Calculated properties

[binary-encounter-Bethe (BEB) theory on G0W0 levels//ωB97X-D3(BJ)] gaseous CH2C≡CH, name: propargyl radical (remark: not checked against measurements): electron energy at the ionization cross section maximum = 72 eV
[binary-encounter-Bethe (BEB) theory on G0W0 levels//ωB97X-D3(BJ)] gaseous SF3Cl, name: chlorotrifluorosulfur (remark: not checked against measurements): electron energy at the ionization cross section maximum = 98 eV